H segregated at the Σ5 (210)[001] symmetric tilt grain boundary in bcc W, solute concentration at the boundary of 1 atom/0.90 nm²
functional: DFT (PBEsol)
remark: the same calculation in r2SCAN missed its lab check
segregation energy from an interstitial site in bulk W (negative if bound) (most stable site): -1.05 eV